Computed values

gaseous RuMeF (name: fluoro(methyl)ruthenium) was studied in ωB97M-V//ωB97X-D3(BJ), where its C 2p share of the orbital emptied by vertical ionization equals 42 %, its Ru 5s share of the orbital emptied by vertical ionization equals 30 %, its Ru 4d share of the orbital emptied by vertical ionization equals 20 %, its share of the orbital emptied by vertical ionization that lies outside the free atoms' occupied shells equals 5 % and its root-mean-square radius of the orbital emptied by vertical ionization equals 1.6 Å.
Within RPBE//rev-vdW-DF2, Mo(C6H6)2 adsorbed on Si-terminated Mo3Si(110) (remark: the same calculation in rev-vdW-DF2 missed its lab check) is found to have an adsorption energy (negative if bound) of -0.03 eV and a formation energy (against Mo(s), CH4(g) and H2(g)) of 15.82 eV.
An O atom (bonded to 2 In and 1 Ga; 2.52 Å from the defect) at interstitial H (charge -1; as H on metal; nearest metals Ga at 1.7 Å, Ga at 2.2 Å, In at 2.3 Å, In at 2.9 Å and Ga at 3.1 Å) in a-InGaO (In:Ga = 1:1) was studied in r2SCAN (remark: not checked against measurements; a learned potential made the glass; usually not the lowest form at this charge; includes a lasting rearrangement of the glass; without the cell's charged background, about 0.2 eV higher per unit of positive charge; with the core hole its sign may differ), where its initial-state O 1s binding-energy shift (relative to its element's mean in the defect-free film) equals -0.30 eV and its initial-state O 1s binding-energy shift (relative to the same atom without the defect) equals -0.31 eV.
Within r2SCAN ΔSCF on r2SCAN+rVV10 geometries, a C atom (in C12H29HfO4; bonded to H, O and 2 C; C-O 1.43 Å, C-C 1.52 Å; one of 3 alike) of reacted Hf(OiPr)4 (turned into C12H29HfO4 (with H from the slab, on O)) on (101) surface of α-cristobalite SiO2 with a single-silanol density of 4.9 nm⁻² (coverage 0.61 × 10¹⁴ cm⁻²) (remark: not checked against measurements; other products may be lower) is found to have a core-level C 1s binding-energy shift (relative to C bonded to H, O and 2 C in gaseous Hf(OiPr)4) of -0.37 eV, an initial-state part of the C 1s shift (relative to C bonded to H, O and 2 C in gaseous Hf(OiPr)4) of 0.29 eV and a final-state (screening) part of the C 1s shift (relative to C bonded to H, O and 2 C in gaseous Hf(OiPr)4) of -0.66 eV.
an O vacancy near the interface of HfO2 on GaN(0001) (2.5 Å into the amorphous HfO2 from interface 1, the Ga face, (0001), of GaN against HfO2, at a site bonded to 3 Hf, Fermi level at the VBM of GaN, against O2 molecules) was studied in HSE06 (remark: one site in one model; not checked against measurements), where its formation energy (charge +1) equals 1.75 eV.
the surface reaction Ti(NH2)Cl_ads → Ti(NH2)_ads + Cl_ads on TiN(100), N/Ti termination was studied in rev-vdW-DF2 (remark: this method puts whole depositions too far uphill), where its reaction energy (each species adsorbed separately) equals 1.62 eV.
The reaction CHO2* + H* → H2 + CO2* at a full inhibitor layer of HCOOH (bound by HCOOH + OH* → CHO2* + H2O; 4.5 per nm²) on a-Al2O3 slab with 7.2 surface OH per nm² (slab cell with a surface area of 1.11 nm²) was studied in optB88-vdW//r2SCAN+rVV10 (remark: r2SCAN+rVV10 missed its lab check on layers' densities and losses; a product that is written as adsorbed lies loose; one patch of a glass that a learned potential made; other bonds change too; the initial surface has a lower form; the slab has a lower form), where its reaction energy (to the separated products) equals 0.77 eV.
Within binary-encounter-Bethe (BEB) theory on Hartree-Fock orbitals with an ωB97M-V threshold, gaseous RuOI2 (name: diiodooxoruthenium) (remark: not checked against measurements; Hartree-Fock's electronic state may differ from DFT's; a ground state's spin is unsure) is found to have a peak total electron-impact ionization cross section of 15.1 Å² and an electron energy at the peak of the ionization cross section of 64 eV.
Within ωB97M-V//ωB97X-D3(BJ), the gas-phase dissociation AlCl2(NHMe) → AlCl(NHMe) + Cl (remark: not checked against measurements) is found to have a bond dissociation energy at 0 K of 5.19 eV.
Within r2SCAN+rVV10, wurtzite Al0.83Sc0.17N doped with 4.17% Y on the cation sites (stress-free, single Al38Sc8Y2N48 special quasirandom structure, lowest-barrier path found without constraints for polarization reversal in 48 formula units) (remark: not checked against measurements) is found to have a switching barrier of 73.7 meV per formula unit.
Within transition-state theory on HSE06-D3(BJ)//r2SCAN+rVV10, the reaction Si-H* + MoO2Cl2 → Si-MoO2Cl* + HCl on H-terminated Si(110) (one H per top-layer Si atom) (at a gas pressure of 10 Pa, in a 1.25 nm² simulation cell) (remark: r2SCAN+rVV10 missed its lab check on sticking probabilities; a higher saddle may lie on the way; a spin crossing wasn't calculated; from a constrained structure, not a true saddle; the product isn't quite the equation's; with estimated vibrations) is found to have a log10 of the net rate per site in s⁻¹, ignoring competing reactions (150 °C) of -3.9, a log10 of the net rate per site in s⁻¹, ignoring competing reactions (250 °C) of -3.3, a log10 of the net rate per site in s⁻¹, ignoring competing reactions (350 °C) of -2.8 and a log10 of the net rate per site in s⁻¹, ignoring competing reactions (450 °C) of -2.4.
Within r2SCAN, O vacancy with 2 added H atoms near the amorphous HfO2/amorphous InGaZnO4 interface (in the amorphous InGaZnO4, 2.4 Å away from interface 1) (remark: one site in one model; one charge is only metastable; the glass itself may hold the carrier; the passivant doesn't stay bonded at the defect; includes a wider rearrangement of the stack; the same calculation in HSE06 missed its lab check) is found to have a transition level above valence band of amorphous InGaZnO4 (+4/+2) of 2.13 eV.
Within rev-vdW-DF2, COOH on Cp-precovered Ru(0001) (1.9 Cp/nm²) (lateral cell area: 1.59 nm²) (remark: this method missed its lab check on clean surfaces; the clean surface's cell may differ in width) is found to have a change in adsorption energy from the clean surface (positive if weaker) of -0.09 eV.
Within ωB97M-V//PBE0-D3(BJ), the gas-phase reaction Li(OEt) → Li(OH) + C2H4 (remark: not checked against measurements) is found to have an activation enthalpy at 298 K (one step) of 241.5 kJ/mol, a Gibbs energy of activation at 298 K and 1 bar (one step) of 239 kJ/mol, a Gibbs energy of activation at 500 K and 1 bar (one step) of 239 kJ/mol and a Gibbs energy of activation at 700 K and 1 bar (one step) of 238 kJ/mol.
Within CCSD(T)//ωB97X-D3(BJ), the gas-phase dissociative ionization e⁻ + GeEt → Ge⁺ + C2H5 + 2 e⁻ (remark: not checked against measurements) is found to have a thermochemical threshold energy at 0 K of 10.21 eV.
tetragonal (P42/nmc) Hf0.5Zr0.5O2 with Lu on 12.5% of the cation sites and Ta on 12.5% of the cation sites (stress-free, one quasi-random Hf12Zr12Lu4Ta4O64 cell) was studied in PBEsol (remark: not checked against measurements), where its theoretical band gap (counting any defect levels) equals 3.6 eV.
SiHI* → SiH* + I* on the Si-terminated tetragonal MoSi2(112) surface was studied in RPBE//rev-vdW-DF2 (remark: the surface itself rearranges), where its activation barrier from the adsorbed reactant equals 0.17 eV.
An In atom (neighbours O at 2.01, 2.10, 2.16, 2.32 and 2.45 Å; nearest metal In at 3.08 Å) in non-crystalline In–Ga–Zn oxide with [In]:[Ga]:[Zn] = 2:1:1 (defect-free, melt-quenched sample 3) was studied in r2SCAN (remark: not checked against measurements; a learned potential made the glass), where its initial-state In 1s binding-energy shift (relative to its element's mean in the defect-free film) equals 0.76 eV.
Within LAK on r2SCAN geometries, a Ga atom (bonded to 4 O; 2.95 Å from the defect) at an O vacancy (charge +2; the missing O was bonded to 2 Ga and 1 Zn; nearest metals Zn at 2.6 Å, Ga at 2.9 Å, Ga at 3.0 Å, Ga at 3.1 Å and Ga at 3.2 Å) in a-GaZnO (Ga:Zn = 2:1) (remark: such values missed their lab check; a learned potential made the glass) is found to have a quadrupole coupling C_Q of ⁷¹Ga of -30.0 MHz.
one phosphorus atom incorporated on the aluminum sublattice of Al3Sc at 2.5 Å below the Al/Sc-terminated (111) face was studied in BEEF-vdW on rescaled rev-vdW-DF2 geometries (remark: the same calculation in rev-vdW-DF2 missed its lab check on pure metals), where its substitution energy (P taken from gaseous PH3 minus 3/2 H2, Al returned to solid Al) equals -0.39 eV and its segregation energy (from the like site 4.9 Å deep, negative if this site is favored) equals -0.29 eV.
the aqueous conversion of [CoF(OH)(H2O)4] (octahedral, quartet) to [CoF(OH)(H2O)3] (trigonal bipyramidal, quartet) (H₂O(l) used to balance the equation) was studied in PBE0-D3(BJ)/SMD//B3LYP-D4 with no outer waters (remark: not checked against measurements), where its standard Gibbs energy change at 25 °C equals -6.6 kJ/mol.
An N atom (in C3H3N2; bonded to H and 2 C) of reacted imidazole (split into C3H3N2 (on Mo) and H (on Mo)) on p(2×1)-O/Mo(110) (0.5 ML, threefold hollow) (coverage 0.89 × 10¹⁴ cm⁻²) was studied in RPBE ΔSCF on r2SCAN+rVV10 geometries (remark: its lab check passed, but had no case like this; other products may be lower), where its core-level N 1s binding energy (from the Fermi level, calibrated to one measured line) equals 400.14 eV.
the gas-phase dissociative ionization e⁻ + RuCpCl → RuCl + Cp⁺ + 2 e⁻ was studied in CCSD(T)//ωB97X-D3(BJ) (remark: not checked against measurements; a large triples correction), where its thermochemical threshold energy at 0 K equals 13.24 eV.
Within rev-vdW-DF2, the band of the Ga-N stretch of NH2 bonded to Ga (mixed with the antisymmetric Ga-N stretch of NH bonded to three Ga; skeletal bend at NH bonded to three Ga; 6 modes per cell) on NH2/H-terminated GaN(10-10) (one NH2 on each surface Ga, one H on each surface N) (A_cell = 1.0 nm²) is found to have a harmonic wavenumber (intensity-weighted mean) of 593 cm-1.
a single Cu adatom on diamond(111), with one H on each top C atom was studied in rev-vdW-DF2 (remark: the same calculation in r2SCAN+rVV10 missed its lab check on barriers; a lower site between the capping atoms may have been missed), where its hopping diffusion barrier in the easiest direction equals 0.006 eV.
an isolated Rh adatom on Rh(110) was studied in RPBE (remark: the same calculation in r2SCAN+rVV10 missed its lab check on metal adatoms; functionals disagree on its spin), where its adsorption energy from the free atom (negative if bound) equals -4.484 eV.
Within r2SCAN+rVV10//rev-vdW-DF2, surface-bound CH2NCH on silicon-terminated TaSi2(10-12) (remark: the same calculation in rev-vdW-DF2 missed its lab check; the surface itself rearranges) is found to have a formation energy (against CH4(g), NH3(g) and H2(g)) of 2.23 eV.
Within r2SCAN, the Sb_Si substitutional defect at the coincidence-site-lattice interface of Si-terminated CoSi2(111) and Ru(0001) (in place of silicon at 1.0 Å from the interface, solute coverage of one atom per 0.86 nm², 7 surface cells matched to 13, twisted by 5.2°, ruthenium under 2% and 2% strain) (remark: not checked against measurements; an idealized interface, with no sites tried inside the Ru) is found to have a segregation energy from a substitutional site in bulk CoSi2 (negative if bound) of 0.22 eV.
CH3CH(CH2)CH3* ⟶ CH3C(CH2)CH3* + H* at the Al-terminated (110) facet of γ-phase TiAl was studied in rev-vdW-DF2 (remark: not checked against measurements), where its reaction energy (each species adsorbed separately) equals -0.16 eV.
A substrate-free layer, 1.98 nm thick, parallel to the (111) plane of orthorhombic titanium disilicide (Fddd, no. 70) (32-atomic-layer slab, Si termination on both sides, each truncated 0.28 Å above the underlying Si layer, current in the [10-1] direction at 300 K, axes chosen so that a < b < c) was studied in RPBE on rescaled r2SCAN geometries (remark: not checked against measurements; partly reconstructed from the ideal cut), where its ballistic conductance per width (Fermi level shifted by -0.2 eV) equals 11.9 G₀/nm, its ballistic conductance per width (Fermi level shifted by -0.1 eV) equals 12.1 G₀/nm, its ballistic conductance per width (Fermi level shifted by +0.1 eV) equals 9.33 G₀/nm and its ballistic conductance per width (Fermi level shifted by +0.2 eV) equals 8.84 G₀/nm.
Within HSE06, interstitial C in beta-Ga2O3 (C2/m) (charge +3, spin 1/2, about Cs symmetry, nucleus: Ga with 6 O at 1.87 to 2.16 Å, 2.56 Å from the atom with the most spin) (remark: this charge is never the stable one; the sign means little, as η is near 1) is found to have a quadrupole coupling eQVzz/h of ⁶⁹Ga of 22.1 MHz and a field-gradient asymmetry η of 0.90.
Within r2SCAN+rVV10 on rescaled rev-vdW-DF2 geometries, interstitial S in the subsurface of Al-terminated θ-CuAl2(001) (1.4 S/nm², most stable site at a depth of 2.15–5 Å) (remark: the same calculation in rev-vdW-DF2 missed its lab check on pure metals) is found to have an absorption energy (S taken from gaseous H2S minus H2, negative if exothermic) of 1.11 eV and an energy relative to S on the surface of 3.52 eV.